Compound & System & Method & Remark & Initial-state Bader charge of Cl (no core hole) [e] & Final-state partial charge on Cl from Bader analysis, including the charge of the core hole [e] & Screening electrons gained by the adsorbate with the core hole (Bader count, which overstates charge transfer) \\
\hline
bare In0.5Ga0.5As(110) & Cl atom (bonded to In of the surface) of reacted Cl2 (split into Cl (on In) and Cl (on As)), coverage 0.69 per nm² & r²SCAN on r²SCAN+rVV10 geometries & the alloy is an ordered stand-in; other products may be lower & -0.62 & 0.06 & 0.29 \\